Simulation summary

At the HSE06 + transition-state theory with a kT/h prefactor level, a C₃≡Si• defect near the nitrided SiO2/4H-SiC interface on the (0001) and (000-1) faces (0.7 Å into the 4H-SiC from interface 1, the Si face, (0001), of 4H-SiC against nitrided SiO2, total charge +1, reaction: Si-H + H on an anion → bare Si + H2) (remark: one path at one site in one model; this method missed its lab check) shows a common logarithm of the forward rate coefficient in s⁻¹, with zero-point correction, at 125 °C of 0.2 and a common logarithm of the forward rate coefficient in s⁻¹, with zero-point correction, at 400 °C of 5.6.
According to r²SCAN+rVV10 + transition-state theory with a kT/h prefactor, the •Si≡O3 defect near the interface of SiO2 on Si-strained Si0.75Ge0.25(001) (3.6 Å into the amorphous SiO2 from interface 2, total charge 0, reaction: Si-H + HF → Si-F + H2) (remark: one path at one site in one model; not checked against measurements) has a common logarithm of the forward rate coefficient in s⁻¹, with zero-point correction, at 125 °C of -5.7 and a common logarithm of the forward rate coefficient in s⁻¹, with zero-point correction, at 400 °C of 2.1.
According to HISS + transition-state theory with a kT/h prefactor, an O vacancy near the interface of nitrided SiO2 on Si(001) (5.0 Å into the amorphous SiO2 from interface 1, total charge 0, reaction: Si-Si + H2 → Si-H + H-Si) (remark: one path at one site in one model; not checked against measurements) has a common logarithm of the forward rate coefficient in s⁻¹, with zero-point correction, at 125 °C of -20.0, a common logarithm of the forward rate coefficient in s⁻¹, with zero-point correction, at 400 °C of -6.3, a log10(k_rev/s⁻¹) with zero-point energy correction at 125 °C of -17.6 and a log10(k_rev/s⁻¹) with zero-point energy correction at 400 °C of -4.9.
At the r²SCAN + transition-state theory with a kT/h prefactor level, a dangling bond of Ge3≡Ge• type near the Ge(001)/GeO2 interface (model 2) (0.2 Å into the Ge from interface 2, total charge 0, reaction: Ge• + H2 → Ge-H + H) (remark: one path at one site in one model; the released atom ends up bonded, not free; not checked against measurements) shows a common logarithm of the forward rate coefficient in s⁻¹, with zero-point correction, at 125 °C of -3.0, a common logarithm of the forward rate coefficient in s⁻¹, with zero-point correction, at 400 °C of 3.7, a log10(k_rev/s⁻¹) with zero-point energy correction at 125 °C of -0.9 and a log10(k_rev/s⁻¹) with zero-point energy correction at 400 °C of 5.0.
According to HSE06 + transition-state theory with a kT/h prefactor, V_O defect in the interface region of a-SiO2 on a-InGaZnO4 (3.1 Å into the amorphous InGaZnO4 from interface 2, total charge +2, reaction: H in the O vacancy + H on a nearby anion → the vacancy + H2) (remark: one path at one site in one model; the H2 is bound to the site; the reactants have a lower arrangement; not checked against measurements) has a common logarithm of the forward rate coefficient in s⁻¹, with zero-point correction, at 125 °C of 0.0 and a common logarithm of the forward rate coefficient in s⁻¹, with zero-point correction, at 400 °C of 5.5.
According to RPBE + transition-state theory with a kT/h prefactor, a Si dangling bond (backed by three Si, a centre of the Pb family) near the interface of Si4O5N2 on Si(001) (0.9 Å into the Si from interface 1, total charge 0, reaction: Si-H + H′2 → Si-H′ + HH′) (remark: one path at one site in one model; the same calculation in HSE06 missed its lab check) has a common logarithm of the forward rate coefficient in s⁻¹, with zero-point correction, at 125 °C of -8.9, a common logarithm of the forward rate coefficient in s⁻¹, with zero-point correction, at 400 °C of 0.3, a log10(k_rev/s⁻¹) with zero-point energy correction at 125 °C of -8.7 and a log10(k_rev/s⁻¹) with zero-point energy correction at 400 °C of 0.3.